- monoclinic Sr<sub>2</sub>Ag<sub>2</sub>ZrSe<sub>3</sub>S<sub>2</sub> (space group #12): r2SCAN+rVV10 (remark: doubtful: it includes the strain energy of another functional's geometry) excess enthalpy over a mechanical mixture of C2/m Sr<sub>2</sub>Ag<sub>2</sub>ZrS<sub>5</sub> and C2/m Sr<sub>2</sub>Ag<sub>2</sub>ZrSe<sub>5</sub> 7.242 meV atom⁻¹